Computed values

zinc telluride; r²SCAN with spin-orbit coupling; spin-orbit split-off energy Δ_SO (r2SCAN) 0.866 eV; r²SCAN spin-splitting energy ΔE at the VBM 0.000 meV; r2SCAN spin splitting at the conduction band minimum 0.000 meV; r2SCAN k-linear spin-splitting coefficient at the CBM 0.00 eV Å; proportion of Rashba-type spin texture at the CB edge calculated with r²SCAN 0.00 %
chalcopyrite BeSnAs₂; r²SCAN with spin-orbit coupling; spin-orbit split-off energy Δ_SO (r2SCAN) 0.329 eV; r²SCAN spin-splitting energy ΔE at the VBM 0.000 meV; linear-in-k spin-splitting parameter of the valence band edge from r²SCAN 0.10 eV Å; relative weight of the Rashba component in the r2SCAN valence-band-edge spin texture 0.00 %; r2SCAN spin splitting at the conduction band minimum 0.000 meV
Zn₃TeSe₂ (space group Cc, No. 9); r²SCAN with spin-orbit coupling; spin-orbit split-off energy Δ_SO (r2SCAN) 0.559 eV; r²SCAN spin-splitting energy ΔE at the VBM 0.000 meV; linear-in-k spin-splitting parameter of the valence band edge from r²SCAN 0.04 eV Å; relative weight of the Rashba component in the r2SCAN valence-band-edge spin texture 0.00 %; r2SCAN spin splitting at the conduction band minimum 0.000 meV
ordered AgIn₀.₅Al₀.₅Se₂ (space group I4̄, No. 82); r²SCAN with spin-orbit coupling; spin-orbit split-off energy Δ_SO (r2SCAN) 0.199 eV; r²SCAN spin-splitting energy ΔE at the VBM 27 meV; linear-in-k spin-splitting parameter of the valence band edge from r²SCAN 0.30 eV Å; relative weight of the Rashba component in the r2SCAN valence-band-edge spin texture 0.00 %; uniaxial share of the spin texture around the valence band maximum, calculated with r2SCAN 50 %
In₂GeS (space group I4̄2d, No. 122); r²SCAN with spin-orbit coupling; spin-orbit split-off energy Δ_SO (r2SCAN) 0.127 eV; r²SCAN spin-splitting energy ΔE at the VBM 38 meV; linear-in-k spin-splitting parameter of the valence band edge from r²SCAN 0.28 eV Å; relative weight of the Rashba component in the r2SCAN valence-band-edge spin texture 0.00 %; uniaxial share of the spin texture around the valence band maximum, calculated with r2SCAN 50 %
Cu₂CdSiTe₂Se₂ (space group C2, No. 5); r²SCAN with spin-orbit coupling; spin-orbit split-off energy Δ_SO (r2SCAN) 0.297 eV; r²SCAN spin-splitting energy ΔE at the VBM 6 meV; linear-in-k spin-splitting parameter of the valence band edge from r²SCAN 0.46 eV Å; relative weight of the Rashba component in the r2SCAN valence-band-edge spin texture 54 %; uniaxial share of the spin texture around the valence band maximum, calculated with r2SCAN 99 %